Relaxed structures from a DFT study of SiH3CH3 adsorbed on Co/Si-terminated CoSi(100) precovered with 1.3 iPr-amd per nm²

They can include metastable forms and reference structures, such as a clean host or a free molecule. Learned potentials proposed many of the starting structures, and made any amorphous part.

A slab (C17Co64H40N4Si65), relaxed in rev-vdW-DF2 with the first 64 atoms held:
190
Lattice="12.4992 0 0 0 12.4992 0 0 0 30" pbc="T T F"
Co 0 2.219 6
Co 6.25 2.219 6
Co 3.125 5.344 6
Co 9.374 5.344 6
Co 0 8.469 6
Co 6.25 8.469 6
Co 3.125 11.594 6
Co 9.374 11.594 6
Si 0.983 0 6.055
Si 7.232 0 6.055
Si 4.107 3.125 6.055
Si 10.357 3.125 6.055
Si 0.983 6.25 6.055
Si 7.232 6.25 6.055
Si 4.107 9.374 6.055
Si 10.357 9.374 6.055
Si 4.687 0.58 6.874
Si 10.937 0.58 6.874
Co 2.468 1.562 6.929
Co 8.718 1.562 6.929
Si 1.562 3.704 6.874
Si 7.812 3.704 6.874
Co 5.593 4.687 6.929
Co 11.842 4.687 6.929
Si 4.687 6.829 6.874
Si 10.937 6.829 6.874
Co 2.468 7.812 6.929
Co 8.718 7.812 6.929
Si 1.562 9.954 6.874
Si 7.812 9.954 6.874
Co 5.593 10.937 6.929
Co 11.842 10.937 6.929
Co 4.687 2.468 8.21
Co 10.937 2.468 8.21
Co 1.562 5.593 8.21
Co 7.812 5.593 8.21
Co 4.687 8.718 8.21
Co 10.937 8.718 8.21
Co 1.562 11.842 8.21
Co 7.812 11.842 8.21
Si 0.58 1.562 8.264
Si 6.829 1.562 8.264
Si 3.704 4.687 8.264
Si 9.954 4.687 8.264
Si 0.58 7.812 8.264
Si 6.829 7.812 8.264
Si 3.704 10.937 8.264
Si 9.954 10.937 8.264
Co 5.344 0 9.139
Co 11.594 0 9.139
Si 3.125 0.983 9.084
Si 9.374 0.983 9.084
Co 2.219 3.125 9.139
Co 8.469 3.125 9.139
Si 0 4.107 9.084
Si 6.25 4.107 9.084
Co 5.344 6.25 9.139
Co 11.594 6.25 9.139
Si 3.125 7.232 9.084
Si 9.374 7.232 9.084
Co 2.219 9.374 9.139
Co 8.469 9.374 9.139
Si 0 10.357 9.084
Si 6.25 10.357 9.084
Co 0.013 2.215 10.426
Co 6.256 2.221 10.428
Co 3.136 5.346 10.423
Co 9.387 5.336 10.42
Co 0.012 8.475 10.43
Co 6.261 8.476 10.426
Co 3.147 11.597 10.425
Co 9.387 11.586 10.414
Si 0.994 0.009 10.492
Si 4.104 3.121 10.498
Si 10.358 3.121 10.492
Si 0.987 6.246 10.496
Si 7.23 6.247 10.484
Si 4.111 9.376 10.497
Si 10.36 9.373 10.494
Si 7.228 12.493 10.482
Si 4.696 0.567 11.339
Si 10.95 0.569 11.295
Co 2.491 1.534 11.33
Co 8.723 1.524 11.289
Si 1.568 3.706 11.292
Si 7.816 3.693 11.286
Co 5.587 4.689 11.338
Co 11.854 4.662 11.308
Si 4.701 6.813 11.331
Si 10.938 6.815 11.303
Co 2.494 7.768 11.331
Co 8.734 7.773 11.301
Si 7.825 9.936 11.295
Si 1.585 9.958 11.276
Co 11.847 10.939 11.335
Co 5.602 10.947 11.351
Co 4.692 2.465 12.614
Co 10.958 2.45 12.61
Co 1.621 5.627 12.625
Co 7.859 5.597 12.59
Co 4.702 8.716 12.602
Co 10.977 8.734 12.618
Co 7.866 11.846 12.597
Co 1.63 11.883 12.607
Si 0.6 1.547 12.806
Si 6.818 1.521 12.816
Si 0.609 7.785 12.796
Si 6.835 7.765 12.809
Si 9.976 10.901 12.844
Si 3.73 4.682 12.861
Si 9.987 4.653 12.874
Si 3.741 10.946 12.874
Co 2.223 9.347 13.336
Si 9.407 0.931 13.446
Co 2.19 3.1 13.373
Co 8.444 3.065 13.373
Si 6.328 4.006 13.438
Si 0.075 4.069 13.448
Co 11.584 6.199 13.41
Co 8.451 9.297 13.4
Si 0.127 10.274 13.42
Si 9.467 7.177 13.46
Si 6.334 10.253 13.453
Co 11.637 12.379 13.527
Co 5.37 6.138 13.556
Si 3.254 7.176 13.621
Co 5.374 12.388 13.578
Si 3.241 0.946 13.654
H 12.33 12.29 14.887
H 9.18 0.67 15.166
H 1.188 7.645 15.241
H 1.155 1.313 15.345
H 7.319 5.921 15.285
H 7.302 12.093 15.385
N 5.334 0.126 15.5
Si 10.691 0.172 15.498
N 3.12 0.803 15.495
N 5.358 6.451 15.466
N 3.147 7.143 15.457
H 2.371 3.394 15.712
H 7.382 1.861 16.098
C 6.663 6.163 16.134
C 4.305 6.901 16.134
C 1.869 7.531 16.103
H 7.325 8.228 16.129
H 2.377 9.644 16.107
H 9.762 10.437 16.077
C 4.253 0.483 16.176
C 1.898 1.317 16.16
C 6.615 12.34 16.207
H 11.006 1.392 16.315
H 1.149 5.51 16.318
H 6.124 4.082 16.414
H 6.03 10.28 16.517
C 2.026 2.785 16.574
C 10.35 11.194 16.621
C 7.349 7.358 16.804
C 1.875 8.914 16.767
C 7.226 1.086 16.866
H 1.041 3.172 16.881
C 1.23 6.416 16.934
H 0.832 9.247 16.898
H 11.311 10.729 16.895
C 6.62 4.887 16.98
H 8.409 7.101 16.967
H 1.35 11.86 16.955
C 6.563 11.071 17.069
C 1.293 0.42 17.249
H 7.649 4.559 17.198
H 0.212 6.722 17.222
H 8.208 0.835 17.296
H 7.585 10.71 17.257
H 0.234 0.689 17.365
H 2.736 2.954 17.399
H 9.821 11.475 17.543
C 4.376 7.24 17.603
C 4.213 0.488 17.686
H 6.622 1.534 17.666
H 4.656 8.3 17.719
H 6.926 7.653 17.773
H 2.36 8.939 17.753
H 6.093 5.001 17.939
H 1.775 6.162 17.855
H 6.071 11.198 18.043
H 3.685 12.09 18.04
H 5.206 0.478 18.125
H 3.684 1.365 18.07
H 5.12 6.637 18.122
H 3.415 7.095 18.098
H 1.753 0.537 18.237

A slab (C17Co64H40N4Si65), relaxed in rev-vdW-DF2 with the first 64 atoms held:
190
Lattice="12.4992 0 0 0 12.4992 0 0 0 30" pbc="T T F"
Co 0 2.219 6
Co 6.25 2.219 6
Co 3.125 5.344 6
Co 9.374 5.344 6
Co 0 8.469 6
Co 6.25 8.469 6
Co 3.125 11.594 6
Co 9.374 11.594 6
Si 0.983 0 6.055
Si 7.232 0 6.055
Si 4.107 3.125 6.055
Si 10.357 3.125 6.055
Si 0.983 6.25 6.055
Si 7.232 6.25 6.055
Si 4.107 9.374 6.055
Si 10.357 9.374 6.055
Si 4.687 0.58 6.874
Si 10.937 0.58 6.874
Co 2.468 1.562 6.929
Co 8.718 1.562 6.929
Si 1.562 3.704 6.874
Si 7.812 3.704 6.874
Co 5.593 4.687 6.929
Co 11.842 4.687 6.929
Si 4.687 6.829 6.874
Si 10.937 6.829 6.874
Co 2.468 7.812 6.929
Co 8.718 7.812 6.929
Si 1.562 9.954 6.874
Si 7.812 9.954 6.874
Co 5.593 10.937 6.929
Co 11.842 10.937 6.929
Co 4.687 2.468 8.21
Co 10.937 2.468 8.21
Co 1.562 5.593 8.21
Co 7.812 5.593 8.21
Co 4.687 8.718 8.21
Co 10.937 8.718 8.21
Co 1.562 11.842 8.21
Co 7.812 11.842 8.21
Si 0.58 1.562 8.264
Si 6.829 1.562 8.264
Si 3.704 4.687 8.264
Si 9.954 4.687 8.264
Si 0.58 7.812 8.264
Si 6.829 7.812 8.264
Si 3.704 10.937 8.264
Si 9.954 10.937 8.264
Co 5.344 0 9.139
Co 11.594 0 9.139
Si 3.125 0.983 9.084
Si 9.374 0.983 9.084
Co 2.219 3.125 9.139
Co 8.469 3.125 9.139
Si 0 4.107 9.084
Si 6.25 4.107 9.084
Co 5.344 6.25 9.139
Co 11.594 6.25 9.139
Si 3.125 7.232 9.084
Si 9.374 7.232 9.084
Co 2.219 9.374 9.139
Co 8.469 9.374 9.139
Si 0 10.357 9.084
Si 6.25 10.357 9.084
Co 0.012 2.214 10.425
Co 6.257 2.221 10.427
Co 3.136 5.346 10.422
Co 9.387 5.336 10.42
Co 0.012 8.475 10.43
Co 6.261 8.476 10.427
Co 3.148 11.596 10.425
Co 9.385 11.585 10.414
Si 0.994 0.007 10.492
Si 4.104 3.121 10.496
Si 10.357 3.12 10.493
Si 0.987 6.246 10.496
Si 7.23 6.247 10.484
Si 4.111 9.376 10.5
Si 10.359 9.372 10.493
Si 7.227 12.493 10.484
Si 4.699 0.565 11.34
Si 10.948 0.568 11.294
Co 2.491 1.531 11.329
Co 8.723 1.524 11.29
Si 1.567 3.706 11.288
Si 7.817 3.693 11.287
Co 5.587 4.689 11.338
Co 11.854 4.661 11.308
Si 4.701 6.814 11.332
Si 10.938 6.815 11.303
Co 2.494 7.767 11.33
Co 8.733 7.774 11.301
Si 7.823 9.936 11.297
Si 1.587 9.956 11.276
Co 11.848 10.937 11.332
Co 5.601 10.947 11.357
Co 10.958 2.45 12.611
Co 4.693 2.463 12.607
Co 1.621 5.626 12.622
Co 7.859 5.597 12.591
Co 4.701 8.715 12.607
Co 10.976 8.733 12.617
Co 7.864 11.848 12.6
Co 1.629 11.881 12.607
Si 0.597 1.545 12.805
Si 6.818 1.521 12.821
Si 0.609 7.784 12.796
Si 6.835 7.766 12.811
Si 9.971 10.899 12.834
Si 3.731 4.682 12.862
Si 9.987 4.653 12.874
Si 3.743 10.944 12.887
Co 2.223 9.343 13.339
Co 2.19 3.1 13.361
Co 8.445 3.066 13.374
Si 6.329 4.005 13.438
Si 0.079 4.066 13.448
Co 11.584 6.197 13.41
Co 8.45 9.297 13.402
Si 0.128 10.269 13.416
Si 9.408 0.935 13.451
Si 9.466 7.177 13.462
Si 6.334 10.256 13.461
Co 11.628 12.372 13.521
Si 3.234 0.945 13.634
Co 5.37 6.137 13.556
Si 3.25 7.172 13.622
Co 5.372 12.388 13.59
H 12.305 12.216 14.88
H 9.193 0.702 15.177
H 1.163 7.572 15.236
H 1.133 1.226 15.311
H 7.319 5.948 15.286
H 7.296 12.118 15.419
Si 10.683 0.133 15.499
N 5.343 0.212 15.507
N 3.135 0.905 15.471
N 5.348 6.438 15.468
N 3.129 7.101 15.456
H 2.192 3.353 16.017
H 9.606 10.445 16.004
C 1.853 1.217 16.146
C 6.656 6.168 16.136
C 4.285 6.862 16.137
C 1.836 7.442 16.101
C 4.292 0.69 16.154
H 1.14 5.404 16.239
H 7.282 8.243 16.154
H 2.336 9.552 16.206
C 6.602 12.373 16.234
H 7.322 1.922 16.35
H 11.052 1.301 16.37
H 6.163 4.074 16.38
H 5.995 10.302 16.41
H 1.299 11.656 16.485
C 10.271 11.127 16.559
C 1.762 2.631 16.734
C 7.316 7.368 16.822
C 1.81 8.798 16.816
H 11.201 10.573 16.771
H 0.701 2.896 16.873
C 1.212 6.288 16.887
H 0.762 9.123 16.919
C 7.285 1.024 16.987
C 6.636 4.88 16.964
H 8.378 7.128 16.993
C 6.433 11.085 17.049
C 1.38 0.086 17.066
H 8.322 0.733 17.204
H 7.67 4.571 17.187
H 0.19 6.57 17.186
H 7.413 10.728 17.4
H 0.388 0.334 17.473
H 9.798 11.398 17.514
C 4.368 1.115 17.603
C 4.337 7.17 17.613
H 4.795 2.13 17.651
H 2.272 2.763 17.698
H 1.76 6.006 17.798
H 6.878 7.647 17.789
H 4.567 8.239 17.753
H 2.256 8.786 17.82
H 6.824 1.291 17.944
H 6.098 4.968 17.92
H 5.783 11.205 17.928
H 2.041 12.383 17.919
H 3.389 1.154 18.073
H 5.105 6.59 18.123
H 3.381 6.97 18.099
H 4.999 0.452 18.197

A slab (C17Co64H40N4Si65), relaxed in rev-vdW-DF2 with the first 64 atoms held:
190
Lattice="12.4992 0 0 0 12.4992 0 0 0 30" pbc="T T F"
Co 0 2.219 6
Co 6.25 2.219 6
Co 3.125 5.344 6
Co 9.374 5.344 6
Co 0 8.469 6
Co 6.25 8.469 6
Co 3.125 11.594 6
Co 9.374 11.594 6
Si 0.983 0 6.055
Si 7.232 0 6.055
Si 4.107 3.125 6.055
Si 10.357 3.125 6.055
Si 0.983 6.25 6.055
Si 7.232 6.25 6.055
Si 4.107 9.374 6.055
Si 10.357 9.374 6.055
Si 4.687 0.58 6.874
Si 10.937 0.58 6.874
Co 2.468 1.562 6.929
Co 8.718 1.562 6.929
Si 1.562 3.704 6.874
Si 7.812 3.704 6.874
Co 5.593 4.687 6.929
Co 11.842 4.687 6.929
Si 4.687 6.829 6.874
Si 10.937 6.829 6.874
Co 2.468 7.812 6.929
Co 8.718 7.812 6.929
Si 1.562 9.954 6.874
Si 7.812 9.954 6.874
Co 5.593 10.937 6.929
Co 11.842 10.937 6.929
Co 4.687 2.468 8.21
Co 10.937 2.468 8.21
Co 1.562 5.593 8.21
Co 7.812 5.593 8.21
Co 4.687 8.718 8.21
Co 10.937 8.718 8.21
Co 1.562 11.842 8.21
Co 7.812 11.842 8.21
Si 0.58 1.562 8.264
Si 6.829 1.562 8.264
Si 3.704 4.687 8.264
Si 9.954 4.687 8.264
Si 0.58 7.812 8.264
Si 6.829 7.812 8.264
Si 3.704 10.937 8.264
Si 9.954 10.937 8.264
Co 5.344 0 9.139
Co 11.594 0 9.139
Si 3.125 0.983 9.084
Si 9.374 0.983 9.084
Co 2.219 3.125 9.139
Co 8.469 3.125 9.139
Si 0 4.107 9.084
Si 6.25 4.107 9.084
Co 5.344 6.25 9.139
Co 11.594 6.25 9.139
Si 3.125 7.232 9.084
Si 9.374 7.232 9.084
Co 2.219 9.374 9.139
Co 8.469 9.374 9.139
Si 0 10.357 9.084
Si 6.25 10.357 9.084
Co 0.013 2.215 10.426
Co 6.256 2.221 10.428
Co 3.136 5.347 10.423
Co 9.387 5.336 10.42
Co 0.014 8.475 10.431
Co 6.26 8.475 10.426
Co 3.147 11.595 10.424
Co 9.386 11.585 10.413
Si 0.994 0.008 10.491
Si 4.104 3.121 10.498
Si 10.357 3.121 10.493
Si 0.987 6.246 10.496
Si 7.23 6.247 10.484
Si 4.111 9.374 10.499
Si 10.36 9.372 10.493
Si 7.227 12.493 10.482
Si 4.696 0.566 11.34
Si 10.949 0.569 11.294
Co 2.491 1.532 11.33
Co 8.722 1.524 11.289
Si 1.568 3.704 11.292
Si 7.816 3.693 11.286
Co 5.588 4.689 11.338
Co 11.854 4.661 11.308
Si 4.701 6.814 11.332
Si 10.939 6.814 11.303
Co 2.493 7.768 11.333
Co 8.734 7.772 11.301
Si 7.825 9.935 11.295
Si 1.588 9.955 11.279
Co 11.845 10.939 11.331
Co 5.601 10.945 11.351
Co 10.958 2.449 12.611
Co 4.692 2.463 12.615
Co 1.621 5.622 12.62
Co 7.86 5.596 12.591
Co 4.701 8.715 12.608
Co 10.976 8.732 12.617
Co 7.865 11.845 12.597
Co 1.628 11.88 12.604
Si 0.599 1.546 12.807
Si 6.817 1.519 12.816
Si 0.61 7.784 12.8
Si 6.835 7.763 12.809
Si 9.974 10.9 12.841
Si 3.73 4.681 12.858
Si 9.988 4.651 12.875
Si 3.739 10.943 12.873
Si 9.406 0.931 13.445
Co 2.191 3.097 13.373
Co 8.443 3.064 13.373
Si 6.328 4.005 13.437
Co 11.585 6.198 13.411
Co 2.219 9.343 13.351
Co 8.451 9.296 13.4
Si 0.121 10.273 13.41
Si 0.077 4.069 13.451
Si 9.467 7.175 13.46
Si 6.334 10.252 13.452
Co 11.634 12.376 13.525
Co 5.372 6.139 13.554
Si 3.252 7.172 13.628
Co 5.373 12.386 13.577
Si 3.239 0.943 13.654
H 12.32 12.268 14.887
H 9.177 0.67 15.167
H 1.129 7.415 15.25
H 1.144 1.262 15.34
H 7.303 5.866 15.303
H 7.299 12.082 15.387
N 5.332 0.118 15.5
Si 10.683 0.161 15.496
N 3.117 0.79 15.494
N 5.342 6.4 15.472
N 3.115 7.037 15.461
H 2.208 9.565 15.738
H 2.314 3.357 15.761
H 7.331 8.181 16.006
H 7.375 1.855 16.096
C 6.647 6.131 16.145
C 4.256 6.749 16.147
C 1.839 7.449 16.095
H 9.735 10.43 16.062
C 4.25 0.469 16.175
C 1.881 1.264 16.16
C 6.612 12.332 16.209
H 11.009 1.373 16.323
H 6.095 4.071 16.546
H 6.006 10.278 16.541
C 1.97 2.727 16.605
C 1.848 8.909 16.557
C 10.333 11.178 16.608
H 1.371 5.439 16.768
C 7.311 7.371 16.753
H 0.822 9.223 16.808
C 7.225 1.079 16.864
H 0.97 3.084 16.901
H 11.29 10.7 16.875
H 1.372 11.779 16.901
C 6.638 4.89 17.045
H 8.356 7.126 17.003
C 1.242 6.474 17.115
C 6.561 11.066 17.076
C 1.291 0.329 17.224
H 7.674 4.552 17.204
H 0.161 6.668 17.184
H 7.581 10.694 17.245
H 0.226 0.573 17.345
H 8.209 0.829 17.288
H 2.66 2.894 17.447
H 2.486 9.092 17.436
H 9.81 11.458 17.534
C 4.208 0.465 17.685
H 6.625 1.524 17.668
C 4.225 6.786 17.655
H 6.832 7.758 17.664
H 6.183 5.055 18.032
H 3.807 5.843 18.04
H 3.6 7.603 18.025
H 3.711 12.048 18.035
H 5.201 0.487 18.123
H 3.651 1.322 18.075
H 1.659 6.567 18.126
H 5.222 6.905 18.077
H 6.091 11.206 18.059
H 1.747 0.429 18.215

A slab (C17Co64H40N4Si65), relaxed in rev-vdW-DF2 with the first 64 atoms held:
190
Lattice="12.4992 0 0 0 12.4992 0 0 0 30" pbc="T T F"
Co 0 2.219 6
Co 6.25 2.219 6
Co 3.125 5.344 6
Co 9.374 5.344 6
Co 0 8.469 6
Co 6.25 8.469 6
Co 3.125 11.594 6
Co 9.374 11.594 6
Si 0.983 0 6.055
Si 7.232 0 6.055
Si 4.107 3.125 6.055
Si 10.357 3.125 6.055
Si 0.983 6.25 6.055
Si 7.232 6.25 6.055
Si 4.107 9.374 6.055
Si 10.357 9.374 6.055
Si 4.687 0.58 6.874
Si 10.937 0.58 6.874
Co 2.468 1.562 6.929
Co 8.718 1.562 6.929
Si 1.562 3.704 6.874
Si 7.812 3.704 6.874
Co 5.593 4.687 6.929
Co 11.842 4.687 6.929
Si 4.687 6.829 6.874
Si 10.937 6.829 6.874
Co 2.468 7.812 6.929
Co 8.718 7.812 6.929
Si 1.562 9.954 6.874
Si 7.812 9.954 6.874
Co 5.593 10.937 6.929
Co 11.842 10.937 6.929
Co 4.687 2.468 8.21
Co 10.937 2.468 8.21
Co 1.562 5.593 8.21
Co 7.812 5.593 8.21
Co 4.687 8.718 8.21
Co 10.937 8.718 8.21
Co 1.562 11.842 8.21
Co 7.812 11.842 8.21
Si 0.58 1.562 8.264
Si 6.829 1.562 8.264
Si 3.704 4.687 8.264
Si 9.954 4.687 8.264
Si 0.58 7.812 8.264
Si 6.829 7.812 8.264
Si 3.704 10.937 8.264
Si 9.954 10.937 8.264
Co 5.344 0 9.139
Co 11.594 0 9.139
Si 3.125 0.983 9.084
Si 9.374 0.983 9.084
Co 2.219 3.125 9.139
Co 8.469 3.125 9.139
Si 0 4.107 9.084
Si 6.25 4.107 9.084
Co 5.344 6.25 9.139
Co 11.594 6.25 9.139
Si 3.125 7.232 9.084
Si 9.374 7.232 9.084
Co 2.219 9.374 9.139
Co 8.469 9.374 9.139
Si 0 10.357 9.084
Si 6.25 10.357 9.084
Co 0.013 2.215 10.426
Co 6.256 2.221 10.428
Co 3.135 5.346 10.422
Co 9.387 5.336 10.42
Co 0.012 8.475 10.43
Co 6.261 8.475 10.426
Co 3.147 11.596 10.424
Co 9.386 11.586 10.414
Si 0.994 0.008 10.492
Si 4.104 3.12 10.498
Si 10.357 3.12 10.492
Si 0.987 6.245 10.496
Si 7.229 6.247 10.484
Si 4.111 9.375 10.497
Si 10.36 9.373 10.494
Si 7.227 12.493 10.482
Si 4.696 0.566 11.339
Si 10.949 0.569 11.295
Co 2.491 1.533 11.33
Co 8.722 1.524 11.289
Si 1.568 3.705 11.292
Si 7.816 3.693 11.286
Co 5.587 4.688 11.338
Co 11.854 4.662 11.308
Si 4.701 6.813 11.331
Si 10.938 6.815 11.303
Co 2.493 7.767 11.331
Co 8.734 7.773 11.301
Si 7.825 9.935 11.295
Si 1.585 9.957 11.276
Co 11.847 10.938 11.335
Co 5.602 10.946 11.351
Co 10.958 2.449 12.61
Co 4.692 2.463 12.614
Co 1.62 5.625 12.623
Co 7.859 5.596 12.591
Co 4.701 8.715 12.603
Co 10.976 8.733 12.618
Co 7.866 11.845 12.597
Co 1.63 11.882 12.606
Si 0.599 1.546 12.807
Si 6.818 1.52 12.816
Si 0.608 7.785 12.795
Si 6.834 7.763 12.811
Si 9.975 10.9 12.844
Si 3.729 4.68 12.86
Si 9.987 4.652 12.874
Si 3.741 10.945 12.873
Co 2.223 9.345 13.337
Si 9.406 0.931 13.446
Co 2.19 3.098 13.373
Co 8.444 3.064 13.373
Si 6.328 4.005 13.437
Si 0.075 4.067 13.448
Co 11.583 6.198 13.41
Co 8.45 9.296 13.4
Si 0.127 10.273 13.42
Si 9.466 7.176 13.461
Si 6.334 10.25 13.451
Co 11.635 12.378 13.527
Co 5.367 6.135 13.556
Si 3.25 7.174 13.619
Co 5.374 12.386 13.577
Si 3.241 0.944 13.655
H 12.325 12.276 14.888
H 9.179 0.678 15.167
H 1.172 7.611 15.234
H 1.154 1.304 15.345
H 7.306 5.901 15.292
H 7.301 12.082 15.384
N 5.333 0.114 15.499
Si 10.688 0.173 15.497
N 3.119 0.794 15.495
N 5.346 6.439 15.467
N 3.135 7.13 15.454
H 2.368 3.378 15.744
H 7.378 1.846 16.11
C 6.648 6.142 16.139
C 4.292 6.886 16.133
C 1.851 7.502 16.098
H 7.32 8.203 16.146
H 2.333 9.621 16.109
H 9.754 10.44 16.075
C 4.25 0.466 16.176
C 1.894 1.297 16.163
C 6.612 12.324 16.207
H 11.011 1.392 16.314
H 1.15 5.473 16.304
H 6.099 4.061 16.404
H 6.023 10.263 16.507
C 2.019 2.76 16.597
C 10.342 11.197 16.62
C 7.337 7.33 16.818
C 1.841 8.883 16.766
C 7.222 1.066 16.873
H 1.032 3.142 16.903
C 1.221 6.378 16.923
H 0.794 9.203 16.9
H 11.301 10.73 16.898
H 1.34 11.829 16.922
C 6.593 4.861 16.978
H 8.395 7.067 16.983
C 6.562 11.049 17.061
C 1.287 0.384 17.236
H 7.619 4.528 17.203
H 0.198 6.673 17.206
H 7.583 10.684 17.239
H 8.204 0.813 17.302
H 0.228 0.654 17.357
H 2.724 2.919 17.428
H 9.81 11.48 17.54
C 4.356 7.221 17.603
C 4.207 0.454 17.686
H 6.618 1.508 17.676
H 4.635 8.281 17.722
H 1.764 6.127 17.845
H 6.912 7.622 17.787
H 2.328 8.909 17.751
H 6.059 4.973 17.933
H 6.077 11.173 18.038
H 3.688 12.045 18.029
H 5.199 0.45 18.126
H 3.668 1.32 18.079
H 5.099 6.618 18.125
H 3.393 7.074 18.095
H 1.747 0.481 18.226

A slab (C17Co64H40N4Si65), relaxed in rev-vdW-DF2 with the first 64 atoms held:
190
Lattice="12.4992 0 0 0 12.4992 0 0 0 30" pbc="T T F"
Co 0 2.219 6
Co 6.25 2.219 6
Co 3.125 5.344 6
Co 9.374 5.344 6
Co 0 8.469 6
Co 6.25 8.469 6
Co 3.125 11.594 6
Co 9.374 11.594 6
Si 0.983 0 6.055
Si 7.232 0 6.055
Si 4.107 3.125 6.055
Si 10.357 3.125 6.055
Si 0.983 6.25 6.055
Si 7.232 6.25 6.055
Si 4.107 9.374 6.055
Si 10.357 9.374 6.055
Si 4.687 0.58 6.874
Si 10.937 0.58 6.874
Co 2.468 1.562 6.929
Co 8.718 1.562 6.929
Si 1.562 3.704 6.874
Si 7.812 3.704 6.874
Co 5.593 4.687 6.929
Co 11.842 4.687 6.929
Si 4.687 6.829 6.874
Si 10.937 6.829 6.874
Co 2.468 7.812 6.929
Co 8.718 7.812 6.929
Si 1.562 9.954 6.874
Si 7.812 9.954 6.874
Co 5.593 10.937 6.929
Co 11.842 10.937 6.929
Co 4.687 2.468 8.21
Co 10.937 2.468 8.21
Co 1.562 5.593 8.21
Co 7.812 5.593 8.21
Co 4.687 8.718 8.21
Co 10.937 8.718 8.21
Co 1.562 11.842 8.21
Co 7.812 11.842 8.21
Si 0.58 1.562 8.264
Si 6.829 1.562 8.264
Si 3.704 4.687 8.264
Si 9.954 4.687 8.264
Si 0.58 7.812 8.264
Si 6.829 7.812 8.264
Si 3.704 10.937 8.264
Si 9.954 10.937 8.264
Co 5.344 0 9.139
Co 11.594 0 9.139
Si 3.125 0.983 9.084
Si 9.374 0.983 9.084
Co 2.219 3.125 9.139
Co 8.469 3.125 9.139
Si 0 4.107 9.084
Si 6.25 4.107 9.084
Co 5.344 6.25 9.139
Co 11.594 6.25 9.139
Si 3.125 7.232 9.084
Si 9.374 7.232 9.084
Co 2.219 9.374 9.139
Co 8.469 9.374 9.139
Si 0 10.357 9.084
Si 6.25 10.357 9.084
Co 0.012 2.215 10.427
Co 6.261 2.224 10.426
Co 3.141 5.348 10.425
Co 9.387 5.337 10.421
Co 0.013 8.464 10.427
Co 6.261 8.473 10.426
Co 3.141 11.598 10.424
Co 9.387 11.587 10.421
Si 0.99 0 10.495
Si 4.107 3.123 10.496
Si 10.358 3.122 10.492
Si 0.99 6.249 10.495
Si 7.231 6.245 10.483
Si 4.107 9.372 10.495
Si 10.358 9.372 10.491
Si 7.231 12.495 10.483
Si 4.703 0.565 11.332
Si 10.94 0.569 11.3
Co 2.493 1.525 11.334
Co 8.734 1.523 11.302
Si 1.572 3.708 11.286
Si 7.824 3.685 11.298
Co 5.593 4.689 11.344
Co 11.861 4.665 11.304
Si 4.704 6.813 11.332
Si 10.941 6.818 11.3
Co 2.493 7.775 11.334
Co 8.734 7.772 11.302
Si 7.824 9.935 11.297
Si 1.572 9.958 11.286
Co 5.593 10.939 11.341
Co 11.86 10.915 11.303
Co 4.702 2.466 12.605
Co 10.977 2.491 12.611
Co 1.628 5.635 12.62
Co 7.857 5.591 12.593
Co 4.702 8.715 12.603
Co 10.977 8.741 12.61
Co 7.857 11.84 12.592
Co 1.627 11.885 12.619
Si 6.834 1.514 12.804
Si 0.603 1.554 12.799
Si 0.603 7.803 12.799
Si 6.835 7.764 12.804
Si 3.74 4.689 12.862
Si 9.98 4.661 12.854
Si 3.739 10.938 12.858
Si 9.979 10.911 12.853
Co 8.454 3.046 13.4
Co 2.212 3.102 13.352
Si 0.103 4.08 13.447
Co 11.588 6.2 13.405
Co 8.454 9.296 13.398
Co 2.212 9.352 13.352
Si 0.101 10.329 13.442
Si 6.332 10.254 13.449
Co 11.587 12.449 13.404
Si 9.472 0.93 13.461
Si 6.332 4.004 13.453
Si 9.473 7.178 13.46
Si 3.246 0.93 13.623
Co 5.375 6.14 13.562
Si 3.248 7.18 13.621
Co 5.373 12.389 13.559
H 1.139 1.242 15.235
H 1.134 7.434 15.238
H 7.317 5.931 15.305
H 7.323 12.224 15.295
N 5.346 0.196 15.468
N 3.119 0.835 15.452
N 5.355 6.466 15.47
N 3.129 7.105 15.451
C 4.279 0.612 16.134
C 1.816 1.128 16.1
H 7.255 2.04 16.113
C 6.663 6.209 16.145
C 4.295 6.91 16.13
C 1.824 7.387 16.098
H 7.333 8.27 16.053
H 2.211 9.521 16.127
C 6.658 12.455 16.14
H 1.194 11.565 16.227
H 2.298 3.24 16.262
H 1.293 5.307 16.334
H 6.178 10.364 16.44
H 6.109 4.146 16.518
C 7.299 1.181 16.801
C 1.746 2.474 16.831
C 7.348 7.43 16.766
C 1.72 8.763 16.762
H 0.694 2.796 16.89
C 1.292 6.225 16.939
H 8.405 7.179 16.949
H 0.658 9.042 16.851
C 1.237 12.447 16.88
H 8.364 0.96 16.98
C 6.62 4.969 17.044
C 6.654 11.186 16.998
H 0.207 0.191 17.187
H 0.25 6.439 17.225
H 7.692 10.888 17.215
H 7.647 4.64 17.265
C 4.326 0.942 17.603
C 4.36 7.313 17.582
H 4.557 8.397 17.641
H 4.527 2.02 17.72
H 6.917 7.769 17.717
H 6.854 1.474 17.761
H 2.165 8.812 17.765
H 1.802 12.181 17.786
H 2.142 2.444 17.855
H 1.859 6.034 17.861
H 6.107 5.13 18.004
H 6.128 11.294 17.959
H 5.112 0.397 18.125
H 3.378 0.726 18.099
H 5.155 6.795 18.117
H 3.419 7.119 18.1
H 3.668 4.23 18.824
C 3.673 4.399 19.911
H 4.254 5.312 20.109
H 2.636 4.582 20.229
H 5.782 2.635 20.324
H 3.565 1.718 20.65
Si 4.409 2.937 20.831
H 4.498 3.23 22.292
